Simulation summary

KLi2AgI4 in Aem2 | HISS | calculated band-gap energy: 4.40 eV
RuNi2Cu2 in R-3m, (11-20) surface, 8.9 Å film | r²SCAN | calculated band-gap energy: 0.00 eV
hafnium cobalt nitride (Hf2CoN2) in #139, (001) surface plane, 5.8 Å thick film | r2SCAN+SOC | calculated band-gap energy: 0.00 eV
Zr-Rh-Cu-In compound ZrRhCuIn, (110)-oriented film, about 9 Å thick, with silver in place of the outermost copper | HSE | calculated band-gap energy: 0.00 eV
IrAsTe in #198 | r2SCAN+rVV10 | calculated band-gap energy: 1.03 eV
Zr-Ni-In-Ga compound Zr2Ni4InGa in #164 | r²SCAN | calculated band-gap energy: 0.00 eV
Ti-In compound Ti4In3, (0001)-oriented film, film thickness ca. 12 Å, {0001} surface in the underlying hexagonal setting | r²SCAN | calculated band-gap energy: 0.00 eV
La-Ag-Al compound La6Ag5Al, (010)-oriented film, ~8 Å thick ({110} of the parent cubic lattice), outermost Ag replaced by Zn | HSE | calculated band-gap energy: 0.00 eV
KNa3H4S4 in #1 | r²SCAN | calculated band-gap energy: 3.55 eV
Ag5Cu4 in Fmm2, (010) surface, 5.9 Å film | r2SCAN+SOC | calculated band-gap energy: 0.00 eV
Fr3As in P63/mmc, (0001) surface, 5.7 Å film | HISS | calculated band-gap energy: 0.24 eV
low quartz (silicon(IV) oxide) | HSE | calculated band-gap energy: 7.71 eV; vs lab value: band gap = 9.0 eV (quartz, approximate)